Calculated properties

compound; space group; case; functional; average volume per atom [Å3/atom]
Al5PAsSb3; Imm2; at 1 GPa; OFR2; 25
ZrSn2Se4Te2; P3m1, No. 156; biaxially strained by +0.75% in the (0001) plane; r2SCAN+D3(BJ); 28
Al2SbBi; P-4m2; -; PBEsol; 31
FrTl2NbSe3S; Cm, No. 8; -; PET-MAD-S 1.6 (machine-learned potential); 35
Ta5NbN6; Imm2, No. 44; -; LAK; 12
SrLa2Cu; P4mm, No. 99; -; PBEsol; 31
CsKNa2Te2; P4mm, No. 99; -; HSE06; 38
Pb3Hf2O7; I4/mmm, No. 139; -; r2SCAN; 15
Ag2ZnSiSSe3; Cm; -; r2SCAN; 23
BaSrAgBi; F-43m, No. 216; -; r2SCAN; 35
Sn3Si4C3; R3m, No. 160; biaxially strained by +2% in the (0001) plane; r2SCAN+SOC; 18
NbTa2; Fd-3m, No. 227; -; SevenNet-0 (machine-learned potential); 19
Cs2AuAs; Cmcm, No. 63; biaxially strained by -1.5% in the (001) plane; PET-MAD-S 1.6 (machine-learned potential); 37
HfSnS4; Pnc2; -; PET-OMAD-S (machine-learned potential); 22
InTiPt6; P4/mmm, No. 123; -; PBEsol; 15
LuCo2Ge2; I4/mmm, No. 139; -; MACE-MPA-0 (machine-learned potential); 16